rev-vdW-DF2 run on I_Si defect 2.3 Å beneath the Mo/Si-terminated tetragonal MoSi2(110) surface finished: Δz of I from the topmost clean-surface atoms (positive outward) = -2.16 Å, distance of I from the ideal lattice position = 0.11 Å, r(I–nearest Mo) = 2.56 Å, r(I–nearest Si) = 2.75 Å, Bader charge on I = -0.29 e, largest host-lattice atomic displacement u_max = 0.48 Å